DFT results

Calculations on La4Bi3 in I-43d with r²SCAN+rVV10 yield an energy of formation of -1.13 eV per atom.